First-principles data

## orthorhombic Ti2N2O (Cmc21), uniaxially strained by +2% along [100]
GLLB-SC results
remark: doubtful: the k-points may have missed a band edge, or a crossing of bands
mean electron effective mass: 1.07 m_e

## tetragonal NbTaNa2O6 (P4/mmm)
r²SCAN results
remark: doubtful
mean electron effective mass: 0.43 m_e

## trigonal SrBa2Si6N2O12 (P3), at a pressure of 12 GPa
GGA-PBEsol results
mean electron effective mass: 0.53 m_e

## hexagonal GaBN2 (P-62m)
r2SCAN+rVV10 results
mean electron effective mass: 0.40 m_e

## trigonal Nb2SrBa3O9 (P-3m1), biaxial ε∥ = -1.5%, (0001) plane
LDA results
mean electron effective mass: 0.66 m_e

## Mg5ZnO6 (C2/m)
PBEsol+U results
mean electron effective mass: 0.33 m_e

## monoclinic BaB2S4 (Cc), biaxial ε∥ = +1.2%, (100) plane
RPBE results
mean electron effective mass: 1.21 m_e

## Ga3AlP4 (R3m), at 6 GPa
r2SCAN+rVV10 results
mean electron effective mass: 0.38 m_e

## hexagonal Be2K2AsSb (P-6m2)
PBE+D3(BJ) results
mean electron effective mass: 0.45 m_e

## monoclinic Al2GaB3N6 (Cm), uniaxially strained by +1.5% along [100]
GGA-PBEsol results
mean electron effective mass: 0.59 m_e

## rhombohedral Al3InZn2O8 (R-3m)
GGA-PBEsol results
mean electron effective mass: 0.30 m_e

## orthorhombic PAsO4 (Pnma)
PBE+D3(BJ) results
mean electron effective mass: 1.22 m_e